Simulation summary

Task: estimate the r2SCAN result for an In atom (bonded to 5 O; 3.16 Å from the defect) at an O vacancy holding two H (charge +2; as one H on metal and a hydroxyl; the missing O was bonded to 3 In and 1 Ga; nearest metals Ga at 1.9 Å, In at 2.3 Å, In at 2.4 Å, In at 2.6 Å and In at 3.5 Å) in reduced-density amorphous InGaZnO₄ (ρ = 5.53 g cm⁻³) (remark: such values missed their lab check, which had only other elements; a learned potential made the glass; includes a lasting rearrangement of the glass).
Answer: quadrupole coupling C_Q of ¹¹⁵In 363 MHz and field-gradient asymmetry η 0.39